First-principles data

DFT (r2SCAN) run on Re on CdZnTe2(110) finished: specific interface energy γi = 1.79 J/m^2
r2SCAN+rVV10 run on PdCu3(110) on an Ag2BaGeS4(110) substrate finished: smallest cross-interface atomic separation = 2.33 angstrom, interface dipole = 0.63 eV
a dielectric-dependent hybrid + SOC run on β-Al1.5In0.25Ga0.25O3–β-(Al0.25Ga0.75)2O3 heterointerface on a (001) β-Al1.5In0.25Ga0.25O3 substrate finished: band offset CBM(second layer) − CBM(first layer) = -0.464 eV, calculated bandgap of the first layer = 6.341 eV, calculated bandgap of the second layer = 5.608 eV
r2SCAN+rVV10 run on cubic LaAlO3(110) on a Nb(110) substrate (remark: this method missed its lab check) finished: static dielectric constant κ of the film's parent bulk crystal perpendicular to the interface = 29.5, surface-normal component of the film material's bulk electronic dielectric tensor = 4.48
DFT (r2SCAN) run on Pt in place of Au at the interface of Au(001) on InP(001), 1.43×10¹⁴ per cm² (remark: an idealized interface; this method failed its lab check on Si and Ge) finished: electron injection barrier at the contact = 0.40 eV, p-type Schottky barrier height = 0.63 eV
r2SCAN with HSE06 band edges run on PdGe/4H-SiC(000-1) (remark: this method failed its lab check) finished: n-type Schottky barrier = 1.03 eV, p-type Schottky barrier = 2.11 eV
r2SCAN+rVV10 run on TaGe2(0001) on a TeO3(0001) substrate finished: smallest cross-interface atomic separation = 1.81 angstrom, interface dipole = -3.39 eV
DFT (r2SCAN) run on a-Ga0.9Si0.1O1.55/SiGe interface (remark: a learned potential made the glass; this method failed its lab check) finished: gate insulator density ρ_ins = 4.501 g/cm^3, optical permittivity of the dielectric = 3.117
r2SCAN+rVV10 run on CuGaSe2(110) on a Si(110) substrate finished: interfacial separation energy per unit area = 2.05 J/m^2, min. cross-interface atomic distance = 2.23 angstrom, interface dipole = -0.28 eV
r2SCAN+rVV10 run on NiO(100) on a BeTe(100) substrate finished: work of separation (WoS) = 1.47 J/m^2, smallest cross-interface atomic separation = 1.53 angstrom, interface dipole = -1.99 eV
HSE06 + SOC run on In0.1875Al0.0625Ga0.75Sb–GaSb heterointerface on a (001) GaSb substrate finished: band offset CBM(second layer) − CBM(first layer) = 0.036 eV, band offset VBM(first layer) − VBM(second layer) = 0.039 eV, calculated bandgap of the first layer = 0.514 eV, calculated bandgap of the second layer = 0.589 eV
r2SCAN with hybrid band edges run on a-Ti0.9Zn0.1O1.9/GaN interface (remark: a learned potential made the glass; this method failed a lab check: barrier for electrons) finished: conduction band offset (insulator relative to the semiconductor) = 0.71 eV
HSE06 + SOC run on AlAsP (50% P)–InGaP (31.25% In) heterointerface on a (110) AlAs0.5P0.5 substrate finished: band offset CBM(second layer) − CBM(first layer) = 0.428 eV, band offset VBM(first layer) − VBM(second layer) = -0.343 eV, calculated bandgap of the first layer = 2.064 eV, calculated bandgap of the second layer = 2.149 eV
r2SCAN+rVV10 run on Pd(100) contact to monolayer GaTe finished: work of separation without relaxation = 1.615 J/m^2, out-of-plane spacing between the 2D layer and the electrode = 2.244 angstrom, work function Φ of the contact = 5.159 eV, vacuum level with the sheet relative to that without it = -0.672 eV
DFT (r2SCAN) run on a-Zn0.6Ti0.4O1.4/Si interface (remark: a learned potential made the glass; this method failed its lab check) finished: gate insulator density ρ_ins = 4.396 g/cm^3, optical permittivity of the dielectric = 4.206
r2SCAN with HSE06 band edges run on Pt/AlGaN2(000-1) (remark: this method failed its lab check) finished: n-type Schottky barrier = 1.98 eV, p-type Schottky barrier = 2.21 eV
DFT (r2SCAN) run on W/InAlAs2(110) finished: specific interface energy γi = 2.01 J/m^2
r2SCAN+rVV10 run on Fe3Al2Si4(010) on a tetragonal BaTiO3(110) substrate finished: smallest cross-interface atomic separation = 1.67 angstrom, interface dipole = 0.06 eV
r2SCAN+rVV10 with dielectric-dependent hybrid r2SCAN band edges run on InGaSb2(001) [zincblende (100)] covered by CdSnAs2(100), coincidence cell 3 (remark: not checked against measurements) finished: band offset VBM(film) − VBM(substrate) = -0.45 eV, band offset CBM(film) − CBM(substrate) = -0.32 eV
r2SCAN+rVV10 with HSE06 band edges run on CuAl(001)/CrN(100) interface (remark: this method failed a lab check: a barrier's change between two metals on one substrate) finished: n-type Schottky barrier = 0.39 eV, p-type Schottky barrier = 1.23 eV
r2SCAN+rVV10 run on I-43d Cu15Si4(110) on Fm-3m Co(110) finished: work of separation (WoS) = 4.25 J/m^2, smallest cross-interface atomic separation = 2.35 angstrom, contact potential difference V_CPD = -0.13 eV
r2SCAN with HSE06's opening run on amorphous SiO2/largely crystalline HfO2 with an oxide layer of 75% Ge and 25% Gd (remark: a learned potential made the glass; 4f levels left out) finished: calculated slab Eg = 4.783 eV
r2SCAN+rVV10 run on P63mc MgTe(10-10) on Pnma GeSe(100) finished: work of separation (WoS) = 0.38 J/m^2, smallest cross-interface atomic separation = 2.84 angstrom, interface dipole = 0.52 eV
r2SCAN+rVV10 run on tetragonal HfO2(001) (distorted by relaxation) on a Ta(100) substrate (remark: this method missed its lab check) finished: optical dielectric constant of the film along the surface normal = 4.53